Simulation summary

Formula, Space group, System, Theory, Result
GeSi₂, Imm2, +1.6% (001) biaxial strain, PBEsol, E_strain 4.958 meV atom⁻¹; average in-plane stress (tensile positive) 2.379 GPa
NbO₄V, Cmmm, -2.4% axial strain in the [100] direction, PBEsol, lattice parameter a 6.411 angstrom; b-axis lattice constant 6.635 angstrom; unit-cell edge length c 3.000 angstrom; D_calc 5.409 g/cm3; average nearest-neighbor distance 1.961 angstrom; shortest center-to-vertex distance in the V coordination polyhedron 1.949 angstrom